Calculated properties

ZrN in Fm-3m, in tension along [111], other stresses relaxed by DFT (r2SCAN) (remark: past the first instability in r2SCAN) -> relative change in volume ΔV/V<sub>0</sub> under 35% tensile strain 23.9 %, relative change in volume ΔV/V<sub>0</sub> under 37.5% tensile strain 26.4 %, relative change in volume ΔV/V<sub>0</sub> under 40% tensile strain 28.8 %, relative change in volume ΔV/V<sub>0</sub> under 42.5% tensile strain 30.8 %, relative change in volume ΔV/V<sub>0</sub> under 45% tensile strain 33.0 %, relative change in volume ΔV/V<sub>0</sub> under 47.5% tensile strain 34.7 %
Ge(110) with a single fluorine atom chemisorbed on each first-layer germanium atom, etch step (*Ge)GeF3 + HF(g) → *GeH + GeF4(g) (HF breaking the last Ge-Ge back bond; once the site has reacted with 2 F2), cell area 1.36 nm² by rev-vdW-DF2//r2SCAN+rVV10 (remark: r2SCAN+rVV10 missed its lab check on barriers; may include the relief of strain in an etched pit; other bonds change too) -> activation energy of the reverse reaction starting from the adsorbed products 2.36 eV
GaEt3 adsorbed on bare θ-TaN(0001), ending in Ta, 1.12 intact molecules per nm² by rev-vdW-DF2 (remark: the same calculation in r2SCAN+rVV10 missed its lab check; the surface is metastable, as it has a lower form; at best metastable, as a reacted form is lower in r2SCAN+rVV10) -> adsorption energy (negative if bound) -2.56 eV
4H-SiC, magnesium-for-silicon substitution complexed with a boron-for-silicon substitution, on two quasi-cubic Si lattice sites, total spin moment 2 μB in the -1 charge state and 1 μB in the -2 charge state by hybrid DFT (HSE06) (remark: the spin is unsure; such energies were too low in their lab check) -> vertical emission energy for radiative capture of an electron by the defect in charge state -1 1.72 eV, vertical absorption energy for exciting an electron from the defect at charge -2 to the conduction band 2.40 eV, vertical PL energy, valence band hole captured by the defect at q = -2 0.74 eV, vertical excitation energy from the VBM to the defect level, initial charge state -1 1.42 eV
a-Ga-Zn-O (cation ratio Ga:Zn = 1:1), O atom (bonded to 2 Ga and 1 Zn; 3.28 Å from the defect) at an O vacancy (charge +2; the missing O was bonded to 2 Ga and 1 Zn; nearest metals Zn at 2.5 Å, Ga at 2.9 Å, Ga at 2.9 Å, Zn at 2.9 Å and Ga at 3.1 Å) by DFT (r2SCAN) (remark: such values missed their lab check; a learned potential made the glass; includes a lasting rearrangement of the glass; the sign means little, as η is near 1) -> ¹⁷O C_Q -5.24 MHz, quadrupole asymmetry parameter η 0.92
ferroelectric NbLiO<sub>3</sub>, palladium-for-niobium substitution by hybrid DFT (HSE06) (remark: less sure for a partly filled d or f shell; a charge may not be stable; the host's gap is unsure) -> transition level ε(2-/1-) measured from the VBM 2.95 eV, transition level ε(2-/1-) measured down from the CBM 2.18 eV, transition level ε(3-/2-) measured from the VBM 3.10 eV, transition level ε(3-/2-) measured down from the CBM 2.03 eV
bare (0001)-oriented Ru, band of the C-H stretch of CH bonded to two C and two Ru (one mode per cell) at the reacting site before the step C5H5* → C5H4* + H* (earlier: Cp is adsorbed alone), 1.0 nm² surface cell by r2SCAN+rVV10 -> d<sub>avg</sub> of the bonds involved in the stretching mode 1.088 Å, Cartesian force constant of the bonded pair projected onto the bond axis 31.7 eV/Å²
TS2, oxidation of Si-Si by the HO<sub>2</sub>⁻ ion in water, cluster Si(SiH<sub>3</sub>)(OH)<sub>2</sub>-SiH<sub>3</sub> (silicon model), 2 further explicit waters, etchant at 1 mol/L, multistep oxidation; at this point: Si-O forms, Si-Si breaks, O-O breaks and H transfer by ωB97M-V/SMD//B3LYP-D4 -> Si(central)–Si(leaving) Wiberg index 0.64, IAO charge on the central Si atom 1.27 e, IAO charge q(Si) of the leaving atom 0.20 e
transition state of the gas-phase ligand exchange Cu(acac)2 + Al(CH3)3 → Cu(acac)(CH3) + Al(acac)(CH3)2, doublet path; acac: acetylacetonate by ωB97X-D3(BJ) -> unsigned imaginary frequency ν<sub>i</sub> 150 cm⁻¹, length of the extra copper-aluminum bond connecting the two reaction partners 2.68 Å, Mayer bond index of the additional Cu–Al bond joining the two reactants 0.12, length of the extra oxygen-aluminum bond connecting the two reaction partners 2.19 Å, Mayer bond index of the additional O–Al bond joining the two reactants 0.31, net Hirshfeld charge on the first reactant moiety 0.24 e
adsorbate-free W (110) facet, Ga atom (in C2H6Ga; bonded to 2 C, and to 4 W of the surface) of the adsorbed product of the step GaMe3 → GaMe2* + Me*, coverage = 0.88/nm2 by PBEsol ΔSCF on r2SCAN+rVV10 geometries (remark: not checked against measurements; the product may have lower forms) -> work-function-corrected Ga 2p3/2 core-level shift relative to Ga bonded to 3 C in gaseous GaMe3 (adsorbate-free surface Φ added) -2.06 eV
substitutional Sc at the Zr site 4.6 Å below the Si-terminated ZrSi<sub>2</sub>(021) surface, lattice constants c < a < b by RPBE on rescaled rev-vdW-DF2 geometries (remark: the same calculation in rev-vdW-DF2 missed its lab check on pure metals) -> reaction energy ΔE for host + Sc(s) → Sc-substituted host + Zr(s) 0.43 eV
amorphous In-Ga-Zn oxide (In:Ga:Zn = 3:2:1), Ga atom (bonded to 5 O; 2.61 Å from the defect) at an O vacancy holding two H (charge +2; as one H on metal and a hydroxyl; the missing O was bonded to 2 In, 1 Ga and 1 Zn; nearest metals Zn at 1.8 Å, Ga at 1.9 Å, In at 2.8 Å, In at 2.8 Å and In at 3.2 Å) by DFT (r2SCAN) (remark: such values missed their lab check; a learned potential made the glass) -> gallium-71 quadrupolar coupling C_Q 26.2 MHz, quadrupole asymmetry parameter η 0.20
germanium-doped InAlP<sub>2</sub> (P-4m2) with [Ge_Al] = 1.4×10²¹ cm⁻³ (12.5% of that sublattice), ordered-alloy model without spin-orbit coupling, periodic arrangement of neutral dopant atoms, undoped bulk r2SCAN cell dimensions by HSE06 on r2SCAN geometries (remark: not checked against measurements; other states lie between the host-like edges) -> computed dopant-induced band-gap change ΔE<sub>g</sub> between host-derived band edges -0.009 eV, computed E<sub>g</sub> between filled and empty bands (doped supercell, sampled k-points) 0.132 eV
β-Si<sub>3</sub>N<sub>4</sub>(0001) with NH<sub>2</sub> and NH coverages of 6.0 and 6.0 nm⁻², etch step (*N)2(*NH)Si(OH) + H2O(g) + NH3(g) → (*N)2Si(OH)2···*NH2 + NH3(g) (H2O adding across the Si-N back bond (to *NH), with NH3 as the proton's relay), cell area 1.50 nm² by HSE06-D3(BJ)//r2SCAN+rVV10 with a CCSD(T) cluster correction (remark: r2SCAN+rVV10 missed its lab check on barriers; a higher saddle may lie on the way; a lower path may exist; the saddle covers only a later part of the step) -> forward barrier from the adsorbed state 2.81 eV, TS energy relative to isolated reactants 1.96 eV
α-cristobalite SiO2(101) with 2.4 OSiMe3 and 2.4 OH per nm², band of the Si-O stretch of OH bonded to Si (mixed with the motion of the slab's own bonds; 2 modes per cell) at the reacting site before the step O-H* + HfCl4 → O-HfCl3* + HCl, 1.6 nm² cell by rev-vdW-DF2 (remark: such values missed their lab check in r2SCAN+rVV10; one of several forms of this termination) -> ω<sub>harm</sub> (intensity-weighted mean) 929 cm⁻¹
corundum (Al<sub>2</sub>O<sub>3</sub>), tantalum in an interstitial position, total magnetization (μB): 2 for q = +1, 1 for q = 0 by hybrid DFT (HSE06) -> mass-weighted structural difference ΔQ = (Σ m<sub>i</sub> ΔR_i²)^½ between charge states +1 and 0 4.61 amu^½ Å, largest single-atom relaxation between charge states +1 and 0 0.55 Å
elementary reaction SiH<sub>2</sub>I<sub>2</sub>* → SiH<sub>2</sub>I* + I* on the Si-terminated (111) surface of C54-phase TiSi<sub>2</sub> at a preadsorbed Cl coverage of 10.3 nm⁻², supercell area of 1.36 nm² by rev-vdW-DF2 (remark: this method missed its lab check on clean surfaces' barriers; the surface itself rearranges; the layer rearranges into a lower form than its reference; the layer has a lower arrangement that the search missed; the barrier may be too high, as the path starts above the reactants' lowest state; counts from the reactant's rearranged layer; the top may be too high, as its layer is in a higher form than the reactant's; may include a further rebuilding of the surface; no saddle was found on the path) -> E<sub>max</sub>(proposed path) − E(adsorbed reactant) 2.32 eV
Cu in Fm-3m, cleavage through a sheet of Sn on Cu sites in the (111) plane, 6.03 Sn per nm² or 1 per 3 primitive cells of the plane, neutral cell, cut between atomic planes 2.06 Å apart by RPBE on rescaled r2SCAN geometries (remark: the same calculation in r2SCAN missed its lab check) -> change in relaxed work of separation per Sn atom (bulk-to-surface segregation energy, negative if embrittling) -1.18 eV, relative change in relaxed work of separation with respect to the pure crystal -48.3 %
*Al(CH<sub>3</sub>)<sub>3</sub> decomposition to *Al(CH<sub>3</sub>)<sub>2</sub> + *CH<sub>3</sub> over the Al-terminated (110) facet of Al<sub>3</sub>Ta already covered by 15.1 F adatoms per nm², supercell area of 1.4 nm² by harmonic transition-state theory on r2SCAN+rVV10//rev-vdW-DF2 (remark: the same calculation in rev-vdW-DF2 missed its lab check on clean surfaces' barriers; the surface itself rearranges; the layer rearranges into a lower form than its reference; the layer has a lower arrangement that the search missed; counts from the reactant's rearranged layer; the top may be too high, as its layer is in a higher form than the reactant's; the search may have missed a lower arrangement of the layer; may include a further rebuilding of the surface; the path may rise further; only an estimate, as no saddle converged; may be too fast, as any rise to the separated fragments isn't counted) -> log10 of the rate constant of the forward reaction in s⁻¹ at 200 °C 5.5, log10 of the rate constant of the forward reaction in s⁻¹ at 300 °C 6.8, log10 of the rate constant of the forward reaction in s⁻¹ at 400 °C 7.6
zircon-type HfSiO<sub>4</sub>, oxygen monovacancy complexed with a titanium-for-hafnium substitution, charge +1, spin 1/2, about Cs symmetry, nucleus: O with 1 Si at 1.62 Å, 1 Ti at 2.07 Å and 1 Hf at 2.29 Å, 2.07 Å from the atom with the most spin, mean of 2 alike by hybrid DFT (HSE06) (remark: the sign means little, as η is near 1) -> ¹⁷O quadrupole coupling constant -3.05 MHz, η 0.96
In_P close to the Al<sub>2</sub>O<sub>3</sub>–InP(001) interface, InP In-terminated, 4.7 Å into the InP from interface 2, the lower cation-terminated (001) face of InP against Al2O3, at a site bonded to 4 In by HISS (remark: one site in one model; the same calculation in HSE06 missed its lab check) -> ε(+2/0) − E<sub>VBM</sub>, InP 0.68 eV, ε(0/-1) − E<sub>VBM</sub>, InP 1.09 eV, ε(-1/-2) − E<sub>VBM</sub>, InP 1.59 eV
combined attack of H<sub>3</sub>PO<sub>4</sub>(aq) and H<sub>3</sub>O⁺(aq) that cleaves the Si–N bond in silicon nitride modeled as the cluster Si(NHSiH<sub>3</sub>)(NH<sub>2</sub>)<sub>2</sub>-NH<sub>2</sub>, associative route in 1 M pre-associated etchant with 3 extra explicit solvent waters by r2SCAN-D4/SMD//B3LYP-D4 (remark: this method missed its lab check) -> ΔG of the reactant complex vs. separated reactants (25 °C) -41.8 kJ mol⁻¹, activation free energy from the separated reactants to the first transition state (Si–O bond formation) at 25 °C -24.6 kJ mol⁻¹, ΔG(INT1, adduct) at 25 °C relative to separated reactants -99.1 kJ mol⁻¹, Gibbs free energy change from the separated reactants to the second intermediate, an adduct, at 25 °C -97.9 kJ mol⁻¹, G<sub>rel</sub>(TS2) at 25 °C (Si–N bond rupture, isolated reactants = 0) -64.7 kJ mol⁻¹, Gibbs free energy of the product complex relative to the separated reactants at 25 °C -165.8 kJ mol⁻¹
Si vacancy with added 3 H near the interface of SiO2 on the polar faces of 4H-SiC, depth 0.7 Å in the 4H-SiC, SiO<sub>2</sub> on Si-face (0001), interface 1 by hybrid DFT (HSE06) (remark: one site in one model; shallow levels aren't counted) -> stable charge state in the p-type limit (E<sub>F</sub> at the top of the 4H-SiC valence band) 0.00 e, q(E<sub>F</sub> = E<sub>C</sub>), 4H-SiC -1 e
Si(111), with one H on each top Si atom, etch step (*Si)3Si• + IF5(g) → (*Si)3SiF + IF4(g) (the dangling bond taking F from IF5), 1.15 nm² cell by r2SCAN+rVV10 -> dipole change Δμ per cell along the outward surface normal (TS minus starting surface) 0.11 e Å, TS Hirshfeld charge (reacting Si atom) 0.06 e, TS Hirshfeld charge (reacting I atom) 0.91 e, TS Hirshfeld charge (reacting F atom) -0.15 e, post-reaction outward dipole of the simulation cell minus that of the pre-reaction surface (any gas-phase product excluded) -0.12 e Å
zinc blende BAs, hydrogen in an interstitial position complexed with a beryllium-for-boron substitution, lowest-energy structure taken separately for each charge by DD-r2SCAN (remark: not checked against measurements) -> lowest eigenvalue of the elastic dipole tensor in charge state 0 (positive for lattice expansion) 7.0 eV, second-largest principal component of the elastic dipole tensor for charge state 0 (positive if the defect expands the lattice) 9.6 eV, largest principal value of the elastic dipole tensor in charge state 0 (positive for lattice expansion) 9.6 eV
elementary step H<sub>2</sub>O* → OH* + H* on Cl-covered Mo(110) with 5.3 preadsorbed Cl atoms per nm², supercell area of 1.12 nm² by rev-vdW-DF2 (remark: this method missed its lab check on clean surfaces' barriers; any barrier to entering the layer is left out) -> energy of the activated complex relative to the reactant in the gas phase 0.15 eV
bimolecular gas-phase exchange SiH(CH<sub>3</sub>)<sub>3</sub> + SiCl(CH<sub>3</sub>)<sub>3</sub> → SiHCl(CH<sub>3</sub>)<sub>2</sub> + Si(CH<sub>3</sub>)<sub>4</sub> by ωB97M-V//ωB97X-D3(BJ) (remark: not checked against measurements) -> enthalpy of the singlet transition state for step 2 of 2 relative to the separated reactants at 298 K 216.2 kJ mol⁻¹
rutile SnO<sub>2</sub> in P4<sub>2</sub>/mnm, #136, tin monovacancy complexed with a tantalum-for-tin substitution, charge -2, spin 1/2, about C1 symmetry, nucleus: Sn with 6 O at 1.97 to 2.10 Å, 5.07 Å from the atom with the most spin by PBEsol on HSE06 geometries -> net unpaired spin inside the atomic Voronoi polyhedron 0.000 electrons
hydroxylated bixbyite In2O3(111), with 3.4 bridging OH per nm², reaction O-SnMe(NMe2)2* + H2O → O-SnMe(NMe2)(OH)* + HNMe2 (co-reactant's ligand exchange; following O-H* + SnMe(NMe2)3 → O-SnMe(NMe2)2* + HNMe2; the grafted Sn is bonded to one O of the surface), 1.78 nm² cell by RPBE//r2SCAN+rVV10 (remark: not checked against measurements) -> adsorption energy before reaction, E(adsorbed) − E(separated) -0.20 eV, reaction energy from separated reactants to separated products -0.61 eV, E<sub>rxn</sub> with the gaseous product still adsorbed, relative to the separated reactants -0.23 eV, energy needed to release the adsorbed product into the gas phase -0.38 eV
amorphous In-Ga oxide (In:Ga = 2:1), In atom (neighbours O at 2.13, 2.16, 2.19, 2.22, 2.25 and 2.37 Å; nearest metal In at 3.26 Å; 2.53 Å from the defect) at interstitial H (charge +1; as a hydroxyl; nearest metals In at 2.5 Å, In at 2.7 Å, In at 2.7 Å, In at 2.8 Å and In at 2.9 Å) by LAK on r2SCAN geometries (remark: such values missed their lab check, which had only other elements; a learned potential made the glass) -> ¹¹⁵In nuclear quadrupole coupling constant (C_Q) 177 MHz, quadrupole asymmetry parameter η 0.48
BN in F-43m, C on B's site, charge +1, Td symmetry by HSE06 at r2SCAN's lattice -> mean separation of the defect's carbon atom from 4 neighbouring nitrogen atoms 1.503 Å
Re(0001) (clean surface), ordered monolayer of the carboxylic acid C7H6O2 (R-COOH → RCOO* + ½ H2, R = phenyl), Γ = 3.81 molecules nm⁻², 2/cell by rev-vdW-DF2 (remark: a ring has leant over, and binds through its carbons) -> avg. no. of bonds to substrate 4.5 per molecule, average length of the bonds between the molecule's oxygen and surface rhenium 2.11 Å, average length of the bonds between the molecule's carbon and surface rhenium 2.42 Å